DFT results

mBJ predicts that PbGeSi4N8 (I-4) (+3% shear strain between [100] and [001]) (remark: doubtful) has a hole conductivity effective mass (directional harmonic mean) of 1.596 m₀.
DFT-LDA gives W2MoTe6 (#12) a calculated E_gap of 0.00 eV.